Simulation summary

O₄SnV (I4₁md, No. 109) (collinear uudd ordering) was studied in DFT (LDA), where its density of states within about 0.4 eV of the Fermi level equals 0.430 states/eV per atom, its largest spin moment on one atom equals 0.796 μB and its energy relative to the parallel start equals 49.34 meV per V atom.
Within SCAN, Ge₆PbTa₅ (Cmmm, No. 65) is found to have a density of states within about 0.4 eV of the Fermi level of 0.532 states/eV per atom.
Within mBEEF, AsP₂Sb₅Ti₈ (Fmm2, No. 42) is found to have a density of states within about 0.4 eV of the Fermi level of 0.698 states/eV per atom.
Co₃NiSi₆Ta₂ (R3m, No. 160) (at 9 GPa) was studied in vdW-DF-C09, where its density of states within about 0.4 eV of the Fermi level equals 0.344 states/eV per atom.
Within DFT-r2SCAN, Co₄Ga (I4/m, No. 87) (AFM, alternating (001) planes) (remark: doubtful: it relaxed to a cell whose proportions differ from the given one's by over 8%) is found to have a density of states within about 0.4 eV of the Fermi level of 0.974 states/eV per atom, a largest spin moment on one atom of 1.611 μB and an energy relative to the ferromagnetic start of 217.2 meV per Co atom.
Sc2IrNi2Pt (C2/c) was studied in DFT-r2SCAN, where its density of states within about 0.4 eV of the Fermi level equals 0.820 states/eV per atom and its energy relative to the C2/m order equals 13.78 meV/atom.
PtSe₃TeV (C2/m, No. 12) was studied in DFT (LDA), where its density of states within about 0.4 eV of the Fermi level equals 0.624 states/eV per atom, its spin polarisation near the Fermi level equals 41.26 % and its largest spin moment on one atom equals 1.222 μB.
AlC₂NbW₂ (P6₃/mmc, No. 194) was studied in DFT (LDA) (remark: doubtful: the average over energy may be far from the value at the Fermi level itself, and can even change the other way), where its density of states within about 0.4 eV of the Fermi level equals 0.520 states/eV per atom.
Within rev-vdW-DF2, Sn2Ta2S5Se3 (P3m1) (at 3 GPa) is found to have a density of states within about 0.4 eV of the Fermi level of 0.327 states/eV per atom.
S₇SeSn₂Ta₂ (P3m1, No. 156) (shear strain of +4.5% between the [112̄0] and [11̄00] directions) was studied in r2SCAN+rVV10, where its density of states within about 0.4 eV of the Fermi level equals 0.299 states/eV per atom, its energy relative to the unstrained cell equals 7.514 meV/atom and its shear stress equals 2.532 GPa.
Within DFT-PBEsol, In₂S₆Zr₃ (C2/m, No. 12) (biaxial ε∥ = -1.5%, (010) plane) is found to have a density of states within about 0.4 eV of the Fermi level of 0.346 states/eV per atom, an energy relative to the unstrained cell of 3.373 meV/atom and a mean in-plane stress, positive in tension of -1.565 GPa.
Sn6S5 (C2/m) (+0.8% uniaxial strain along [001]) was studied in MVS, where its density of states within about 0.4 eV of the Fermi level equals 0.262 states/eV per atom.
Within DFT-PBEsol, KBaMo6Se6 (P-6) is found to have a density of states within about 0.4 eV of the Fermi level of 0.340 states/eV per atom.
AgAuCoIn (I4̄m2, No. 119) (at 6 GPa) was studied in DFT (LDA), where its density of states within about 0.4 eV of the Fermi level equals 0.793 states/eV per atom and its largest spin moment on one atom equals 0.939 μB.
Within OFR2, AuF₆LiNa (P3̄1c, No. 163) (remark: doubtful: the average over energy may be far from the value at the Fermi level itself, and can even change the other way) is found to have a density of states within about 0.4 eV of the Fermi level of 0.610 states/eV per atom.
Within DFT-r2SCAN, Cr₅Se₂Te₆ (C2/m, No. 12) is found to have a density of states within about 0.4 eV of the Fermi level of 0.301 states/eV per atom, a spin polarisation near the Fermi level of 61.71 % and a largest spin moment on one atom of 3.225 μB.
Within DFT-HSE06, Li₃MgPd₁₈Re₂ (I4mm, No. 107) is found to have a density of states within about 0.4 eV of the Fermi level of 0.677 states/eV per atom.
Within DFT-PBEsol, TiCoSi (Pnma) (+1% uniaxial strain along [100]) is found to have a density of states within about 0.4 eV of the Fermi level of 0.764 states/eV per atom, an energy relative to the unstrained cell of 0.797 meV/atom and a uniaxial stress, positive in tension of 2.355 GPa.
Au₃In₂Ni₂Pd₂ (P1, No. 1) (P1-type ordering) was studied in r2SCAN+rVV10, where its density of states within about 0.4 eV of the Fermi level equals 0.493 states/eV per atom.
Within v2-sregTM, InO₇Ru₂Y (Imma, No. 74) (remark: not the ground state) is found to have a density of states within about 0.4 eV of the Fermi level of 0.328 states/eV per atom, a spin polarisation near the Fermi level of -71.61 % and a largest spin moment on one atom of 1.542 μB.
MnOs6Ga6 (Immm) (on the lattice of MnFe6Ga6) was studied in DFT-PBEsol, where its density of states within about 0.4 eV of the Fermi level equals 0.792 states/eV per atom, its spin polarisation near the Fermi level equals -6.86 % and its largest spin moment on one atom equals 3.604 μB.
Hf₃N₆Ta₂W (P3m1, No. 156) was studied in rSCAN, where its density of states within about 0.4 eV of the Fermi level equals 0.313 states/eV per atom.
Mo2Ru7Co3 (Pm) (+6.75% shear strain between [100] and [010]) was studied in DFT-HSE06, where its density of states within about 0.4 eV of the Fermi level equals 0.568 states/eV per atom, its spin polarisation near the Fermi level equals -4.64 % and its largest spin moment on one atom equals 2.070 μB.
Sr4Sc2C (I41/amd) (at 4.5 GPa) was studied in DFT-PBEsol, where its density of states within about 0.4 eV of the Fermi level equals 1.854 states/eV per atom.